[PBE0-D3(BJ)//ωB97X-D3(BJ)] gas-phase reaction Mo(N(CH3)2)4 + HOSiH2OSiH2OH → Mo(OSiH2OSiH2OH)(N(CH3)2)3 + HN(CH3)2, second reactant: a molecular model of a pair of neighbouring silanols; surface modeled: silica (remark: not checked against measurements): ΔrH(298 K) = -55.8 kJ mol⁻¹
[r2SCAN-D4//PBE0-D3(BJ)] gas-phase reaction cyclo[C(CH3)(SiH3)CHCHCHCH] → cyclo[C(CH2)CHCHCHCH] + SiH4 (remark: not checked against measurements): ΔrH(298 K) = 113.0 kJ mol⁻¹
[CCSD(T)//ωB97X-D3(BJ)] the gas-phase insertion MoO2F2 + SiCl2 → MoO2(SiCl2F)F (remark: the same calculation in ωB97M-V missed its lab check on transition metals' reaction enthalpies; a species has a lower, rearranged form): ΔrH(298 K) = -168.2 kJ mol⁻¹
[ωB97M-V//PBE0-D3(BJ)] gas-phase reaction Al(CH3O)Cl2 → Al(HCHO)Cl2 + H (remark: not checked against measurements): ΔrH(298 K) = 399.4 kJ mol⁻¹
[rev-vdW-DF2//PBE0-D3(BJ)] gas-phase reaction Rh(cod)Cp → Rh(cyclo[CH2CH2CHCHCH2CHCHCH])Cp + H, cod: 1,5-cyclooctadiene (remark: not checked against measurements): ΔrH(298 K) = 360.0 kJ mol⁻¹
[optB88-vdW//PBE0-D3(BJ)] gas-phase reaction Cu(hfac)(vtms) → Cu(hfac) + vtms, hfac: hexafluoroacetylacetonate, vtms: vinyltrimethylsilane, SiC5H12 (remark: not checked against measurements): ΔrH(298 K) = 190.5 kJ mol⁻¹
[CCSD(T)//PBE0-D3(BJ)] gas-phase reaction SeH(OtBu) → SeH(OH) + Me2C=CH2 (remark: not checked against measurements): ΔH_rxn at 298 K = 71.5 kJ mol⁻¹
[ωB97M-V//ωB97X-D3(BJ)] the gas-phase oxidative addition Ru(CH3)Cp(CO) + HI → RuH(CH3)CpI(CO) (remark: this method missed its lab check on transition metals' reaction enthalpies): ΔrH(298 K) = -137.5 kJ mol⁻¹, ΔrG(100 °C, 1 bar) = -75.4 kJ mol⁻¹, ΔrG(200 °C, 1 bar) = -58.6 kJ mol⁻¹, ΔrG(300 °C, 1 bar) = -41.8 kJ mol⁻¹, ΔrG(400 °C, 1 bar) = -25.0 kJ mol⁻¹